Cs2GaF5 in P4/mmm | r2SCAN (remark: without LO-TO splitting) | maximum zone-center phonon frequency (no LO-TO splitting): 508 cm-1